First-principles data

Ti4AlN3 (space group P63/mmc, #194), under biaxial strain of +2% in the (0001) plane, other dimensions fixed | PBEsol | mean NN distance: 2.189 angstrom | min. Ti–1NN distance: 2.070 angstrom | longest Ti bond length in the first coordination shell: 2.141 angstrom
ordered NiGe0.375Si0.625 (space group Cm, #8), under uniaxial strain of -2.4% in the [010] direction, other dimensions fixed | PBEsol | mean NN distance: 2.274 angstrom | min. Si–1NN distance: 2.252 angstrom | longest Si bond length in the first coordination shell: 2.701 angstrom
orthorhombic indium(II) sulfide, shear strain of +1.5% between the [100] and [001] directions | PBEsol | mean NN distance: 2.516 angstrom | min. S–1NN distance: 2.516 angstrom | longest S bond length in the first coordination shell: 2.576 angstrom
AuAg2Cd (space group P3m1, #156), cell parameters taken from AuAg2In | PBE | mean NN distance: 2.946 angstrom | average Cd-site bond length (12 nearest neighbors): 3.035 angstrom